Computed values

## single Co adatom on Ni(1 ML, pseudomorphic)/Ru(0001)
RPBE results
remark: not checked against measurements; it's partly embedded in the top layer; the added element's arrangement is assumed
hopping diffusion barrier E_hop along the lowest-barrier direction: 0.151 eV
E_exch, barrier for swapping with a top-layer atom: 0.489 eV

## a-GaZnO (Ga:Zn = 2:1), Ga atom (bonded to 4 O; 2.69 Å from the defect) at an O vacancy holding two H (charge +2; as one H on metal and a hydroxyl; the missing O was bonded to 3 Ga; nearest metals Ga at 1.6 Å, Ga at 2.0 Å, Ga at 2.7 Å, Ga at 3.4 Å and Ga at 3.4 Å)
HSE06 on r2SCAN geometries results
remark: such values missed their lab check; a learned potential made the glass; includes a lasting rearrangement of the glass
C_Q (e²qQ/h) of ⁷¹Ga: -9.6 MHz

## wurtzite aluminum nitride [P6_3mc], P-for-N substitution
G0W0@r2SCAN + r2SCAN relaxation energies results
remark: the host's gap may be too narrow; not converged with the cell's size; not checked against measurements
trap level Et − Ev (0/1+): 1.14 eV

## the gas-phase dissociative electron attachment e⁻ + PH2(NEt2) → PH(NEt2)⁻ + H
r2SCAN-D4//ωB97X-D3(BJ) results
remark: not checked against measurements
Eth (thermochemical, 0 K): 2.30 eV

## clean TiN(100) surface, reaction BuNH2 → C4H10N* + H* (by C-H scission, with the H going to the surface's N; BuNH2 = butylamine), 1.16 nm² surface unit cell, gas-phase pressure of 10 Pa
transition-state theory on r2SCAN+rVV10 results
remark: this method missed its lab check on sticking probabilities; with estimated vibrations
log10 of the frequency factor for reaction of the adsorbed molecule in s⁻¹ at 250 °C: 12.7
decadic logarithm of the rate coefficient in s⁻¹ for reaction out of the adsorbed state at 250 °C: 1.2

## amorphous InGaZnO4, O atom (bonded to 2 Ga and 1 Zn; 3.86 Å from the defect) at an O vacancy (charge 0; the missing O was bonded to 1 Ga and 2 Zn; nearest metals Zn at 1.8 Å, Zn at 2.4 Å, Ga at 3.5 Å, Zn at 3.6 Å and Zn at 3.6 Å)
r2SCAN results
remark: not checked against measurements; a learned potential made the glass; it may ionize in a larger cell; includes a lasting rearrangement of the glass; with the core hole its sign may differ
O 1s BE shift (initial state only) vs. mean O BE of the defect-free film: 0.17 eV
defect-induced initial-state shift in the O 1s binding energy of the same atom: 0.14 eV

## β-phase Si3N4(0001) at coverages of 6.0 NH2 nm⁻² and 6.0 NH nm⁻², reaction N-H* + SiH3(NiPr2) → N-SiH2(NiPr2)* + H2 (first ligand exchange), calculated in a cell of 1.50 square nanometers
HSE06-D3(BJ)//r2SCAN+rVV10 results
slab ε_LUMO referenced to the vacuum level (after the step, any evolved gas removed): -0.77 eV

## gas-phase reaction TiF4(CO) → TiF4 + CO
CCSD(T)//PBE0-D3(BJ) results
remark: not checked against measurements
DH_298 (bond dissociation enthalpy): 12.4 kJ mol⁻¹

## monoclinic gallium oxide, Tc-for-Ga substitution, most favourable atomic arrangement for each defect charge
DD-r2SCAN results
remark: not checked against measurements
trap level Et − Ev (1+/2+): 1.23 eV
pressure coefficient of ε(+2/+1) − EV: 3 meV/GPa
shift per unit pressure of the (+2/+1) trap depth measured from the conduction band edge, EC − ET: 42 meV/GPa

## cleavage of the BH(OH)–OH bond in gas-phase BH(OH)2
CCSD(T)//ωB97X-D3(BJ) results
remark: not checked against measurements
BDE(0 K): 6.36 eV

## amorphous Al2O3 on amorphous In3GaZn2O8, O vacancy with added 2 H (charge +4; 2.0 Å into the amorphous In3GaZn2O8 from the interface; nearest its centre are H at 1.1 Å, O at 1.1 Å and H at 1.3 Å) in a stack
PBEsol on HSE06 geometries results
remark: atoms' shifts narrowly missed their lab check; one small model of the interface; includes a wider rearrangement of the stack; the passivant doesn't stay bonded at the defect
defect-induced Zn 2p BE shift in the initial-state approximation (one atom, 4.7 Å from the defect center): 0.98 eV

## gaseous InFI2, name: fluorodiiodoindium
PBE0-D3(BJ)//ωB97X-D3(BJ) results
remark: not checked against measurements
vertical ionization energy: 9.73 eV
adiabatic IP: 9.62 eV
electron affinity (adiabatic): 2.43 eV

## gaseous HfMeF, name: fluoro(methyl)hafnium
ωB97M-V//ωB97X-D3(BJ) results
remark: the spin-orbit correction may lower a closed shell slightly too much
Hf 6s contribution to the hole orbital after ionisation without geometry relaxation: 60 %
Hf 5d contribution to the hole orbital after ionisation without geometry relaxation: 30 %
fraction of the orbital vacated by vertical ionization not spanned by the occupied free-atom shells: 7 %
√⟨r²⟩ of the orbital emptied upon vertical ionization: 1.8 angstrom

## YMgIn [P-62m], DFT-r2SCAN optimised crystal structure
LAK + Boltzmann transport with a constant mean free path results
remark: not checked against measurements
orbital magnetoresistance with the field perpendicular to the current (three-axis average, field × mean free path = 100 T nm): 1.8 %
orbital magnetoresistance with the field perpendicular to the current (three-axis average, field × mean free path = 1000 T nm): 90 %
relative resistivity change from orbital motion in a longitudinal magnetic field, averaged over three axes at Bℓ = 100 T nm: 0.45 %
relative resistivity change from orbital motion in a longitudinal magnetic field, averaged over three axes at Bℓ = 1000 T nm: 10 %

## reaction Mo((CH3)3CN)2(CH3NCH2)(N(CH3)2)* → Mo((CH3)3CN)2(N(CH3)2)* + CH3NCH2* on Si-terminated Mo3Si(110)
harmonic transition-state theory on optB88-vdW//rev-vdW-DF2 results
remark: the same calculation in rev-vdW-DF2 missed its lab check on barriers; the barrier may be too low, as DFT didn't follow the whole path
log10(kf/s⁻¹) at 200 °C: 9.4
log10(kf/s⁻¹) at 300 °C: 10.0
log10(kf/s⁻¹) at 400 °C: 10.5
log10 of the reverse reaction rate per site in s⁻¹ at unit coverages and 300 °C: 3.8

## wurtzite beryllium oxide
HSE06 results
Be–O distance to the 3 nearest O neighbors: 1.64 angstrom
k_stretch(Be–O) for the 3 nearest O atoms: 5.5 eV/Å²
Be–O distance (4th nearest O atom): 1.65 angstrom
Be–O stretching force constant for the 4th nearest O atom: 5.1 eV/Å²

## one Fe atom on free-standing monolayer 1T-PtS2 with one S vacancy in the upper face, at the transition state for passing through
r2SCAN+rVV10 results
atom height above the monolayer mid-plane: 0.38 angstrom
QB(Fe): 0.96 e
Hirshfeld magnetic moment of Fe: 3.38 μB
M_tot: 4 μB
distance of closest approach between Fe and Pt atoms: 2.31 angstrom
distance of closest approach between Fe and S atoms: 2.40 angstrom

## amorphous Al2O3 surface bearing 7.2 OH groups per nm², reaction MoF6 → MoF5* + F* at a full inhibitor layer of bis(dimethylamino)dimethylsilane (bound by SiMe2(NMe2)2 + H* → SiC4H12N* + C2H7N; 1.8 per nm²), cell footprint 1.11 nm²
optB88-vdW//r2SCAN+rVV10 results
remark: not checked against measurements; in the adsorbed product the ligand only bridges to the surface; one patch of a glass that a learned potential made; other bonds change too; the slab has a lower form
E(adsorbed products) − E(separated reactants): -2.25 eV

## V_O defect in the interface region of a-SiO2 on a-InGaZnO4, interface model 2, 3.2 Å from interface 1 in a-InGaZnO4, coordinated by 2 Ga and 1 Zn
HISS results
remark: one site in one model; a metastable level in HSE06; the glass itself may hold the carrier; not converged with the cell's size; the same calculation in HSE06 missed its lab check
E(+1/0) − EV, with EV of amorphous InGaZnO4: 2.64 eV

## Si(CH3)2(OH)–CH3 + HF (aqueous Si–C cleavage, low-k organosilicate cluster model), with 3 extra water molecules treated explicitly, 1 mol L⁻¹ etchant, via a dissociative pathway
LC-ωPBE-D3(BJ)/SMD//B3LYP-D4 results
remark: this method missed its lab check; the change with temperature is unreliable
base-10 logarithm of the per-bond Eyring rate in s⁻¹ at 80 °C and an etchant concentration of 1 mol L⁻¹: -11.6

## polar orthorhombic (Pca21) Hf0.5Zr0.5O2 with La on 6.25% of the cation sites and compensating vacancies on 1.56% of the O sites, clamped to the polar phase's (001) plane at +2% biaxial strain, in its own lowest orientation, one quasi-random Hf15Zr15La2O63 cell
r2SCAN+rVV10 results
effective coordination of O atoms: 3.3
average bond length lav of O: 2.148 angstrom

## amorphous SiO2 slab bearing 4.1 OH per square nanometer of surface, band of the O-H stretch of OH bonded to Si (2 modes per cell) at the reacting site before the step O-H* + SiH2I2 → O-SiH2I* + HI, cell covering 1.5 square nanometres
rev-vdW-DF2 results
remark: one small patch, and a learned potential made the glass
avg. bond length (stretching bonds): 0.970 angstrom

## gas-phase abstraction Ru(EtCp)2 + OH → Ru(cyclo[C(CH2CH2)CHCHCHCH])(EtCp) + H2O
ωB97M-V//ωB97X-D3(BJ) results
remark: this method missed its lab check on activation energies
activation enthalpy ΔH‡ at 298 K for the doublet pathway from isolated reactants: -8.2 kJ mol⁻¹

## bare Cu(111) surface relative to amorphous SiO2 with 4.1 OH nm⁻², initial uptake of HfCl4 after the inhibitor tris(dimethylamino)(methyl)silane (100 Pa; a full layer wherever it stays), partial pressure of the precursor: 10 Pa
transition-state theory on r2SCAN+rVV10 (no better than guessing on published processes) results
remark: this method missed its lab check on sticking probabilities; first steps on ideal surfaces, not a film's selectivity; one patch of a glass that a learned potential made; the limits are for a further step that takes 1 s or no time; the slab has a lower form; this approach missed its lab check on selectivity; uptake on SiO2 may be too high
lower bound on log10 of the ratio of uptake rates, Cu(111) to SiO2, at 150 °C: 0.9
lower bound on log10 of the ratio of uptake rates, Cu(111) to SiO2, at 250 °C: -1.7
lower bound on log10 of the ratio of uptake rates, Cu(111) to SiO2, at 350 °C: -3.4
upper bound of log_10(r_Cu(111)/r_SiO2), r = uptake rate, at 150 °C: 3.9
upper bound of log_10(r_Cu(111)/r_SiO2), r = uptake rate, at 250 °C: 3.8
upper bound of log_10(r_Cu(111)/r_SiO2), r = uptake rate, at 350 °C: 3.7